First-principles data

Crystal & Symmetry & Case & Functional & Remark & Formation energy [eV] \\
\hline
LaMg6Ca & P-6m2 & neutral V_{Ca}, 48-atom simulation cell, with respect to the elemental phases & PET-MAD-S 1.6 (machine-learned potential) & - & 1.48 \\
Sc2Zn3Si & Fmmm & neutral Sc vacancy (next to 2 Sc, 2 Si and 10 Zn), 36-atom cell, from the pure elements & r2SCAN+D3(BJ)-ATM & - & 2.92 \\
In2La6O & Fm-3m & neutral La_{In}, 36-atom simulation cell, with respect to the elemental phases & PBEsol & - & 1.96 \\
Ta2ZrHfTe8 & P-3m1 & neutral V_{Ta}, 36-atom simulation cell, with respect to the elemental phases & r2SCAN+rVV10 & - & 1.87 \\
O2I & P2_1/c & neutral V_{O} (site 4 of 4), 24-site supercell, μ_O at the O-rich limit & r2SCAN+D4 & - & 1.23 \\
Al3AuCa3Ge2 & P31m & neutral V_{Al}, 27-atom simulation cell, with respect to the elemental phases & HSE06 & doubtful: it includes the strain energy of another functional's geometry & 1.43 \\
Sn2HfSe6 & P-3m1 & neutral Se_{Sn}, 36-atom simulation cell, with respect to the elemental phases & r2SCAN+D3(BJ) & - & 1.99 \\
Mg3Si2 & P4/mbm & neutral Kr_{i}, 40-site supercell, μ_Si at the Si-rich limit & PET-OMAD-S (machine-learned potential) & - & 4.03 \\